DFT results

Calculations on an O atom (bonded to 2 Ga and 1 Zn at 1.86 to 2.00 Å) in amorphous GaZnO_x (Ga/Zn = 1/5) (no defects, quench #1) with HSE06 on r2SCAN geometries (remark: such values missed their lab check; a learned potential made the glass) yield a C_Q(¹⁷O) of 4.26 MHz. With rev-vdW-DF2, we obtain for the transition state for diffusion of F into the Al-terminated γ-TiAl(110) surface (indices of the four-atom cell, 1.5 F atoms/nm², between its most stable site up to 2.15 Å deep and that 2.15 to 5 Å deep) a frequency ν of the softer of the two F vibrations perpendicular to the diffusion path, host held fixed of 323 cm-1 and a F vibrational frequency (higher of two transverse modes, frozen lattice) of 512 cm-1.